{"formula": "BN", "sg": "F-43m", "case": "Be on B's site next to C on B's site, charge 0", "xc": "DFT (r2SCAN)", "remark": "such values missed their lab check", "initial-state shift in N 1s core-electron binding energy (ΔCEBE) from its perfect-crystal value, for a single atom 0.9 Å from the defect center [eV]": 0.24, "N 1s binding-energy shift from the defect-free crystal in the initial-state approximation (average of 2 atoms 2.0 Å from the defect center) [eV]": 1.27, "N 1s binding-energy shift from the defect-free crystal in the initial-state approximation (average of 2 atoms 2.1 Å from the defect center) [eV]": -1.17, "initial-state shift in N 1s core-electron binding energy (ΔCEBE) from its perfect-crystal value, for a single atom 2.7 Å from the defect center [eV]": 1.30, "initial-state shift in N 1s core-electron binding energy (ΔCEBE) from its perfect-crystal value, for a single atom 2.8 Å from the defect center [eV]": -1.24}
{"formula": "AlN", "case": "N self-interstitial complexed with Sc substituting for Al (N(i)–Sc(Al)), charge -3", "xc": "DFT (r2SCAN)", "remark": "such values missed their lab check", "initial-state shift in N 1s core-electron binding energy (ΔCEBE) from its perfect-crystal value, for a single atom 3.0 Å from the defect center [eV]": -2.84, "N 1s binding-energy shift from the defect-free crystal in the initial-state approximation (average of 2 atoms 3.4 Å from the defect center) [eV]": -1.92}